DFT results

RPBE at r2SCAN's lattice run on alpha-Al2O3 (space group R-3c), C on Al's site next to F on O's site, charge +3, C1 symmetry finished: average C–O bond length over 3 bonds to the defect C = 1.306 Å, average F–Al bond length over 2 bonds to the defect F = 1.876 Å